DFT results

Formula  Symmetry  System  Functional  Remark  Result
GaFeMn$_2$  Fm$\bar{3}$m  -  PBEsol+DMFT  -  largest lasting magnetic moment of any d shell in the paramagnetic regime 2.140 Bohr magnetons; largest instantaneous d-shell moment m$_{inst}$ 2.730 Bohr magnetons
CoRuTiGe  F$\bar{4}$3m  neutral point defect $\mathrm{V_{Co}}$, supercell of 32 atoms  PBEsol+DMFT  -  largest lasting magnetic moment of any d shell in the paramagnetic regime 0.585 Bohr magnetons; largest instantaneous d-shell moment m$_{inst}$ 1.543 Bohr magnetons
Ru$_6$Ti$_2$B  Fm$\bar{3}$m  -  PBEsol+DMFT  -  largest lasting magnetic moment of any d shell in the paramagnetic regime 0.126 Bohr magnetons; largest instantaneous d-shell moment m$_{inst}$ 1.566 Bohr magnetons; ratio of the quasiparticle effective mass to the band mass 1.178
TiHfGe (001) surface  I4/mmm  slab thickness = 14.7 Å  PBEsol+DMFT  -  largest lasting magnetic moment of any d shell in the paramagnetic regime 0.287 Bohr magnetons; largest instantaneous d-shell moment m$_{inst}$ 1.651 Bohr magnetons; ratio of the quasiparticle effective mass to the band mass 1.202
FeCo4Si3  Cmmm  -  PBEsol+DMFT  -  largest lasting magnetic moment of any d shell in the paramagnetic regime 1.260 Bohr magnetons; largest instantaneous d-shell moment m$_{inst}$ 1.988 Bohr magnetons; ratio of the quasiparticle effective mass to the band mass 2.357
FeTi$_3$S$_6$  P$\bar{3}$1c  -  PBEsol+DMFT  -  largest lasting magnetic moment of any d shell in the paramagnetic regime 3.009 Bohr magnetons; largest instantaneous d-shell moment m$_{inst}$ 3.142 Bohr magnetons
CrZr$_2$LaN$_4$  P2$_1$/m  neutral point defect $\mathrm{V_{Cr}}$, supercell of 32 atoms  PBEsol+DMFT  -  largest lasting magnetic moment of any d shell in the paramagnetic regime 0.984 Bohr magnetons; largest instantaneous d-shell moment m$_{inst}$ 2.101 Bohr magnetons
GaCoRuMn  F$\bar{4}$3m  -  PBEsol+DMFT  -  largest lasting magnetic moment of any d shell in the paramagnetic regime 3.116 Bohr magnetons; largest instantaneous d-shell moment m$_{inst}$ 3.378 Bohr magnetons
BaMn3As3  P63/m  -  PBEsol+DMFT  -  largest lasting magnetic moment of any d shell in the paramagnetic regime 0.756 Bohr magnetons; largest instantaneous d-shell moment m$_{inst}$ 2.120 Bohr magnetons; ratio of the quasiparticle effective mass to the band mass 1.863
VS  Pnma  (010) surface, 4.7 Å film  PBEsol+DMFT  -  largest lasting magnetic moment of any d shell in the paramagnetic regime 1.646 Bohr magnetons; largest instantaneous d-shell moment m$_{inst}$ 2.252 Bohr magnetons
Co11Pb3Si2  P4/mmm  -  PBEsol+DMFT  -  largest lasting magnetic moment of any d shell in the paramagnetic regime 1.635 Bohr magnetons; largest instantaneous d-shell moment m$_{inst}$ 1.828 Bohr magnetons; ratio of the quasiparticle effective mass to the band mass 3.294
Co2Ni2InSb  P-6m2  -  PBEsol+DMFT  not the ground state  largest lasting magnetic moment of any d shell in the paramagnetic regime 0.695 Bohr magnetons; largest instantaneous d-shell moment m$_{inst}$ 1.525 Bohr magnetons; ratio of the quasiparticle effective mass to the band mass 2.229
MnNi3Te4  P-43m  -  PBEsol+DMFT  not the ground state; doubtful: the result may owe much to the strain of another method's geometry  largest lasting magnetic moment of any d shell in the paramagnetic regime 2.703 Bohr magnetons; largest instantaneous d-shell moment m$_{inst}$ 3.159 Bohr magnetons
RuLaBa$_2$O$_6$  R$\bar{3}$  point defect $\mathrm{Y_{La}}$, 1 in every 4 substituted  PBEsol+DMFT  not the ground state  largest lasting magnetic moment of any d shell in the paramagnetic regime 2.400 Bohr magnetons; largest instantaneous d-shell moment m$_{inst}$ 2.710 Bohr magnetons
Mn$_3$CrV$_4$  P4/mmm  point defect $\mathrm{W_{Cr}}$, 1 in every 4 substituted  PBEsol+DMFT  -  largest lasting magnetic moment of any d shell in the paramagnetic regime 0.303 Bohr magnetons; largest instantaneous d-shell moment m$_{inst}$ 1.975 Bohr magnetons
LaMn2BSi2  P4/mmm  Ga substituting for B, 1 in 4  PBEsol+DMFT  doubtful: the result may owe much to the strain of another method's geometry  largest lasting magnetic moment of any d shell in the paramagnetic regime 1.986 Bohr magnetons; largest instantaneous d-shell moment m$_{inst}$ 2.650 Bohr magnetons
Ti2Mn3PdCd2  Fmmm  -  PBEsol+DMFT  -  largest lasting magnetic moment of any d shell in the paramagnetic regime 2.210 Bohr magnetons; largest instantaneous d-shell moment m$_{inst}$ 2.824 Bohr magnetons
Sn$_2$Co$_2$CuAg$_3$  R$\bar{3}$m  -  PBEsol+DMFT  -  largest lasting magnetic moment of any d shell in the paramagnetic regime 0.390 Bohr magnetons; largest instantaneous d-shell moment m$_{inst}$ 1.386 Bohr magnetons
GaCo$_2$Ir  F$\bar{4}$3m  -  PBEsol+DMFT  -  largest lasting magnetic moment of any d shell in the paramagnetic regime 1.752 Bohr magnetons; largest instantaneous d-shell moment m$_{inst}$ 1.963 Bohr magnetons
NiPt$_6$Co$_5$ (001) surface  Immm  slab thickness = 5.6 Å  PBEsol+DMFT  -  largest lasting magnetic moment of any d shell in the paramagnetic regime 1.844 Bohr magnetons; largest instantaneous d-shell moment m$_{inst}$ 1.997 Bohr magnetons
MnLi$_2$Br$_5$  Cm  -  PBEsol+DMFT  -  largest lasting magnetic moment of any d shell in the paramagnetic regime 4.183 Bohr magnetons; largest instantaneous d-shell moment m$_{inst}$ 4.271 Bohr magnetons
Ni$_5$MnP  P4/mmm  neutral point defect $\mathrm{V_{P}}$, supercell of 28 atoms  PBEsol+DMFT  -  largest lasting magnetic moment of any d shell in the paramagnetic regime 3.585 Bohr magnetons; largest instantaneous d-shell moment m$_{inst}$ 3.740 Bohr magnetons
V$_3$NbTa$_2$N$_6$  P$\bar{6}$  -  PBEsol+DMFT  -  largest lasting magnetic moment of any d shell in the paramagnetic regime 0.149 Bohr magnetons; largest instantaneous d-shell moment m$_{inst}$ 1.734 Bohr magnetons
NbV3Mo2Si2  Pmm2  -  PBEsol+DMFT  -  largest lasting magnetic moment of any d shell in the paramagnetic regime 0.190 Bohr magnetons; largest instantaneous d-shell moment m$_{inst}$ 1.865 Bohr magnetons; ratio of the quasiparticle effective mass to the band mass 1.209